First-principles data

## trigonal erbium oxyselenide in #164, (10-10) facet, top layer a half-occupied layer of Se, then ErO
DFT (r2SCAN) results
surface energy: 1.2 J/m²

## trigonal ordered ZnSe<sub>0.5</sub>S<sub>0.5</sub> in #156, (11-20) facet, top layer Zn<sub>2</sub>SeS, then Zn<sub>2</sub>SeS
DFT (r2SCAN) results
surface energy: 0.4 J/m²

## La2PdGa10 in I4/mmm, (116) surface, ending in Ga over 3 Ga
DFT (r2SCAN) results
surface energy: 0.9 J/m²

## orthorhombic HgGeS in #59, (013) facet, top layer S, then Hg
r2SCAN+rVV10 results
surface energy: 0.3 J/m²

## tetragonal ScMnRh<sub>2</sub> in #123, (001) facet, top layer a half-occupied layer of Rh, then ScMn
DFT (r2SCAN) results
surface energy: 2.1 J/m²

## K(H2SO4)(HSO4) in P21/c, (010) surface, ending in O over half a plane of S2O4, H, H, O and HO
DFT (r2SCAN) results
surface energy: 0.2 J/m²

## triclinic C<sub>24</sub>H<sub>22</sub>Na<sub>2</sub>O<sub>12</sub>P<sub>4</sub> in #2, (001) facet, top layer Na, then O
r2SCAN+rVV10 results
surface energy: 0.5 J/m²

## hexagonal ThAu<sub>2</sub> in #191, (10-10) facet, top layer Au, then Th
DFT (r2SCAN) results
surface energy: 1.6 J/m²

## rhombohedral TiNb<sub>3</sub>O<sub>6</sub> in #148, (10-11) facet, top layer O, then O and Nb
r2SCAN+U results
surface energy: 0.9 J/m²

## hexagonal SrIn<sub>3</sub> in #194, (10-11) facet, top layer 2 In, then Sr
DFT (r2SCAN) results
surface energy: 0.6 J/m²

## monoclinic YRuO<sub>4</sub> in #14, (10-1) facet, top layer Y, then RuO
DFT (r2SCAN) results
surface energy: 1.5 J/m²

## L12 Pd<sub>3</sub>Sn, (110) facet, top layer a half-occupied layer of Pd, then PdSn
DFT (r2SCAN) results
surface energy: 1.5 J/m²

## rhombohedral MgVO<sub>2</sub> in #166, (10-14) facet, top layer MgVO<sub>2</sub>, then MgVO<sub>2</sub>
r2SCAN+U results
surface energy: 1.3 J/m²

## monoclinic SrCeI<sub>4</sub> in #15, (11-1) facet, top layer a half-occupied layer of I, then I
DFT (r2SCAN) results
surface energy: 0.3 J/m²

## triclinic potassium plumbite in #2, (010) facet, top layer Pb, then K
DFT (r2SCAN) results
surface energy: 0.3 J/m²

## YFeSi2 in P21/m, (100) surface, ending in Y over Si
DFT (r2SCAN) results
surface energy: 1.5 J/m²

## BiTaO4 in P-1, (001) surface, ending in O over Bi, O, O, Ta and O
DFT (r2SCAN) results
surface energy: 0.9 J/m²

## Ba2NiReO6 in Fm-3m, (100) surface, ending in half a plane of Ba over O
DFT (r2SCAN) results
surface energy: 1.1 J/m²

## AgNi(SO4)2 in P-1, (010) surface, ending in O (out of SO) over S (out of SO) and O
DFT (r2SCAN) results
surface energy: 0.5 J/m²

## orthorhombic TaGa<sub>2</sub> in #63, (110) facet, top layer Ga, then Ga and Ta
DFT (r2SCAN) results
surface energy: 2.0 J/m²

## tetragonal Pt<sub>5</sub>InSi in #123, (100) facet, top layer a half-occupied layer of Pt<sub>2</sub>In, then Pt<sub>3</sub>Si
DFT (r2SCAN) results
surface energy: 1.9 J/m²

## tetragonal KV<sub>4</sub>O<sub>8</sub> in #87, (001) facet, top layer KV<sub>4</sub>O<sub>8</sub>, then KV<sub>4</sub>O<sub>8</sub>
DFT (r2SCAN) results
surface energy: 1.1 J/m²

## hexagonal MnPtAl in #194, (0001) facet, top layer a half-occupied layer of Mn, then PtAl
DFT (r2SCAN) results
surface energy: 1.4 J/m²

## monoclinic In<sub>2</sub>Sn<sub>3</sub>S<sub>7</sub> in #11, (100) facet, top layer S, then SnS
DFT (r2SCAN) results
surface energy: 0.2 J/m²